Calculated properties

With DFT-PBEsol, we obtain for a vanadium-on-zinc substitution in Cd2 Te3 Zn1 (space group I-4m2) (1 of 5 replaced) a total magnetic moment per cell of 2.928 Bohr magnetons and a maximum spin magnetic moment on a single atom of 2.442 Bohr magnetons.